First-principles data

Nb2V3Ru (Cmmm)
functional: LDA
remark: doubtful: it includes the strain energy of another functional's geometry
energy of mixing from Nb5Ru and V5Ru in the Cmmm structure: 58.32 meV/atom

Nb4VRu (Cmmm)
functional: OFR2
remark: doubtful: it includes the strain energy of another functional's geometry
energy of mixing from Nb5Ru and V5Ru in the Cmmm structure: 42.22 meV/atom